Computed values

Compound & Symmetry & System & Theory & Remark & E_f [eV] \\
\hline
In3NPSb & Cm & neutral vacancy on the antimony sublattice (V_{Sb}) (site 2 of 2), relative to the pure elements, supercell of 36 atoms & r2SCAN+SOC & doubtful: it includes the strain energy of another functional's geometry & 0.74 \\